orthorhombic ZnSiN2 (Pna21), boron substitutional on zinc, 1 in 8 by PET-OMat-S (machine-learned potential) → substitutional energy 1.51 eV
In7NP6 (Cm, #8), Si_{In} (site 3 of 7), 1 of 21 replaced by r²SCAN (remark: doubtful) → substitutional energy 0.74 eV
wurtzite-stannite CZTS, Ta_{Sn}, 1 of 4 replaced by PET-OMat-S (machine-learned potential) → substitutional energy -0.74 eV
2H-WSe2 (P63/mmc), Li substituting for W, 1 in 18 by PET-OMat-S+D3(BJ) (machine-learned potential) → substitutional energy 1.81 eV